Calculated properties

We ran r2SCAN shifted to the HSE06 gap + spin-orbit coupling on Ba3Bi2O [Pbam] and found that its theoretical excess of the optical onset over the energy gap is 0.18 eV, its direct absorption edge (α = 10 μm⁻¹) is 1.34 eV, its direct optical absorption coefficient α at λ = 589 nm is 20 per μm and its ideal solar cell efficiency η (thickness L = 0.5 μm, direct absorption) is 9.6 %.